With GGA-PBE, we obtain for cubic perovskite MoBaO3 a K0 of 176 GPa. Calculations on Ga4PN3 [P-43m] (cell parameters taken from Al4PN3) with PET-OMAD-S (machine-learned potential) yield a K0 of 180 GPa. Calculations on MnMgTe2 [P-3m1] with PET-OMat-S (machine-learned potential) (remark: not the ground state) yield a K0 of 47 GPa. Calculations on GaAlPSb [R3m] with GGA-PBE yield a K0 of 60 GPa. With PET-OMAD-S (machine-learned potential), we obtain for zinc-blende BP [F-43m] a K0 of 160 GPa. In experiments on it, the bulk modulus is 173 GPa. With SevenNet-l3i5 (machine-learned potential), we obtain for FeCo2Pt [Cm] a K0 of 194 GPa. With GGA-PBEsol, we obtain for AlTa [Cmmm] a K0 of 167 GPa. With GGA-PBEsol, we obtain for AuCu3-type Sn3Th a K0 of 78 GPa. Calculations on MgFeCo2 [Fm-3m] with GGA-PBE yield a K0 of 139 GPa. Calculations on fcc elemental ruthenium with GGA-PBE yield a K0 of 306 GPa. Experiment gives Ru (P63/mmc) a bulk modulus of 320.8 GPa (298 K, isothermal). Calculations on Pb5C4Ge [R3m] with PET-OMAD-S (machine-learned potential) yield a K0 of 72 GPa. With MACE-MPA-0 (machine-learned potential), we obtain for PtNiCoFe [P4/mmm] a K0 of 211 GPa. With PET-OMat-S (machine-learned potential), we obtain for ordered GeS0.25Se0.25Te0.5 [P2/m] a K0 of 49 GPa. Calculations on Ga3P2Bi [I-4m2] with GGA-PBE yield a K0 of 57 GPa. Calculations on CeRbOSe [Pmm2] with GGA-PBEsol yield a K0 of 29 GPa. Calculations on Cd2AsI [R3m] with PBE+D3(BJ) yield a K0 of 27 GPa.